Simulation summary

Within DFT (r2SCAN), SrAu3Ge in P4/nmm, #129 is found to have a ⟨V_Bader⟩(Sr) of 19.0 Å^3, a ⟨V_Bader⟩(Au) of 24.8 Å^3 and a ⟨V_Bader⟩(Ge) of 17.4 Å^3.
CaPb3Zr4O12 in P1, #1 was studied in DFT (r2SCAN), where its ⟨V_Bader⟩(Ca) equals 12.7 Å^3, its ⟨V_Bader⟩(Pb) equals 20.6 Å^3, its ⟨V_Bader⟩(Zr) equals 10.1 Å^3 and its ⟨V_Bader⟩(O) equals 14.0 Å^3.
Ca2PaN3 in Immm was studied in DFT (r2SCAN), where its ⟨V_Bader⟩(Ca) equals 12.2 Å^3, its ⟨V_Bader⟩(Pa) equals 17.1 Å^3 and its ⟨V_Bader⟩(N) equals 16.5 Å^3.
Within r²SCAN+U, BaCu2(PO4)2 in P-1, #2 is found to have a ⟨V_Bader⟩(Ba) of 24.5 Å^3, a ⟨V_Bader⟩(Cu) of 8.9 Å^3, a ⟨V_Bader⟩(P) of 2.8 Å^3 and a ⟨V_Bader⟩(O) of 14.1 Å^3.
EuBiO2(NO3) in Cm was studied in DFT (r2SCAN), where its ⟨V_Bader⟩(Eu) equals 17.1 Å^3, its ⟨V_Bader⟩(Bi) equals 21.7 Å^3, its ⟨V_Bader⟩(N) equals 6.1 Å^3 and its ⟨V_Bader⟩(O) equals 13.5 Å^3.
Mg8In2Ga in Immm, #71 was studied in DFT (r2SCAN), where its ⟨V_Bader⟩(Mg) equals 9.4 Å^3, its ⟨V_Bader⟩(In) equals 58.1 Å^3 and its ⟨V_Bader⟩(Ga) equals 51.0 Å^3.
NiTi3S6 in R-3, #148 was studied in DFT (r2SCAN), where its ⟨V_Bader⟩(Ni) equals 10.3 Å^3, its ⟨V_Bader⟩(Ti) equals 8.9 Å^3 and its ⟨V_Bader⟩(S) equals 22.5 Å^3.
Within DFT (r2SCAN), La2Ni4In5 in Fmmm, #69 is found to have a ⟨V_Bader⟩(La) of 24.1 Å^3, a ⟨V_Bader⟩(Ni) of 17.2 Å^3 and a ⟨V_Bader⟩(In) of 23.2 Å^3.
Ba8Rh2Au in C2/m, #12 was studied in r²SCAN+rVV10, where its ⟨V_Bader⟩(Ba) equals 48.7 Å^3, its ⟨V_Bader⟩(Rh) equals 41.2 Å^3 and its ⟨V_Bader⟩(Au) equals 48.9 Å^3.
Within r²SCAN+rVV10, Ba2TeS4 in P2_1/m, #11 is found to have a ⟨V_Bader⟩(Ba) of 26.6 Å^3, a ⟨V_Bader⟩(Te) of 24.0 Å^3 and a ⟨V_Bader⟩(S) of 31.1 Å^3.
Within r²SCAN+rVV10, C16H36Ag2N4O5 in C2 is found to have a ⟨V_Bader⟩(Ag) of 22.8 Å^3, a ⟨V_Bader⟩(C) of 7.8 Å^3, a ⟨V_Bader⟩(O) of 17.2 Å^3, a ⟨V_Bader⟩(N) of 12.9 Å^3 and a ⟨V_Bader⟩(H) of 5.9 Å^3.
Within r²SCAN+rVV10, Ba3Ga2Sb4 in C2/m is found to have a ⟨V_Bader⟩(Ba) of 29.9 Å^3, a ⟨V_Bader⟩(Ga) of 21.9 Å^3 and a ⟨V_Bader⟩(Sb) of 43.9 Å^3.
dicalcium stannide in P6_3/mmc, #194 was studied in DFT (r2SCAN), where its ⟨V_Bader⟩(Ca) equals 16.6 Å^3 and its ⟨V_Bader⟩(Sn) equals 56.9 Å^3.
C18H14F4I2N4 in C2/m, #12 was studied in r²SCAN+rVV10, where its ⟨V_Bader⟩(C) equals 9.0 Å^3, its ⟨V_Bader⟩(H) equals 6.2 Å^3, its ⟨V_Bader⟩(N) equals 15.3 Å^3, its ⟨V_Bader⟩(I) equals 39.1 Å^3 and its ⟨V_Bader⟩(F) equals 15.0 Å^3.
tellurium in R-3, #148 was studied in r²SCAN+rVV10, where its ⟨V_Bader⟩(Te) equals 34.6 Å^3.
Within DFT (r2SCAN), EuRu2GeAs in I4mm, #107 is found to have a ⟨V_Bader⟩(Eu) of 18.9 Å^3, a ⟨V_Bader⟩(Ru) of 18.5 Å^3, a ⟨V_Bader⟩(Ge) of 17.3 Å^3 and a ⟨V_Bader⟩(As) of 19.0 Å^3.